Q: What does PBE0-D3(BJ) give for gaseous Rh(iPr-amd)(chd) (chd: 1,3-cyclohexadiene, iPr-amd: N,N'-diisopropylacetamidinato)?
A: The electric dipole moment is 1.49 D, the E_HOMO is -5.31 eV, the calculated H-L gap is 4.56 eV, the zero-point vibrational energy (ZPVE) is 969.1 kJ/mol, the standard entropy S° at 298 K is 604 J/(mol K) and the strongest infrared absorption peak, harmonic wavenumber is 1568 1/cm.

Q: What does scalar-relativistic r²SCAN give for an isolated neutral Cu–Ge atom pair (lowest-lying state found, taken as positive with the positive pole at Ge)?
A: The dipole moment function μ(R) at R = 0.25 Å is -1.10 D, the dipole moment function μ(R) at R = 0.3 Å is 0.27 D, the dipole moment function μ(R) at R = 0.35 Å is 0.01 D, the dipole moment function μ(R) at R = 0.4 Å is 0.08 D, the dipole moment function μ(R) at R = 0.45 Å is 0.89 D and the dipole moment function μ(R) at R = 0.5 Å is 2.33 D.